Calculated properties

SnGeSi₁₀ (Cm) by PBE (remark: doubtful) => electron band mass 0.31 m_e
Al₄Se₃S (P3m1) by PBE+D3(BJ) (remark: without LO-TO splitting) => highest Γ-point phonon frequency 470 cm^-1
Bi₃Te₂Se (P3m1), biaxial ε_∥ = +1%, (0001) plane by PBE+D3(BJ) => relative change in the (0001) interplanar spacing -1.111 %
ScSbSeTe2, sheet by LDA (remark: doubtful) => electron affinity 4.82 eV